Calculated properties

* orthorhombic CuSiO₃ (space group Pmma, No. 51): r2SCAN+U+rVV10 net moment per magnetic atom with spins free to turn 0.00 μB
* monoclinic V₂ZnSi₃ (space group C2, No. 5): r²SCAN volume 13 Å³/atom
* perovskite KNiF₃ (space group Pm-3m, No. 221): HSE net moment 0.0 μB/atom
* monoclinic BaGe₂NbN₅ (space group P2₁/c, No. 14): r2SCAN+rVV10 density 5.52 g/cm³, energy above competing phases 10 meV/atom, cohesive energy 5.33 eV/atom
* monoclinic Li₂V(PO₄)F₂ (space group P2₁/m, No. 11): r2SCAN+U shear modulus 38 GPa, Young's modulus 96 GPa
* Ti3V2Fe10Sn2Ge2Sb (space group I4/mmm), double counting: fixed, bands: pbesol, kelvin: 600: PBEsol+DMFT at 600 K with a fixed double counting magnetic ions' share of the states at the poorer edge of the gap by DMFT, taken as 0 if there is no gap or a wide band sets it 0.00 %
* orthorhombic Mn₂SiTe₄ (space group Pccm, No. 49): r2SCAN+rVV10 energy of formation -0.3 eV/atom
* tetragonal Sr₅GeAs₂ (space group I4/mmm, No. 139): r²SCAN density 3.44 g/cm³, energy above competing phases 305 meV/atom, cohesive energy 3.10 eV/atom, states at Fermi level 0.98 per eV per atom
* tetragonal PbCu₂O₄ (space group I4₁/a, No. 88): r2SCAN+U energy of formation -0.9 eV/atom
* MnCrF7 (space group C2221): r2SCAN+U+rVV10 volume 11 Å³/atom
* NaV2O4 (space group Pnma): r²SCAN net moment 0.4 μB/atom
* ZnAl2SnO6 (space group Pna21): r2SCAN+rVV10 density 5.36 g/cm³, energy above competing phases 103 meV/atom, cohesive energy 5.52 eV/atom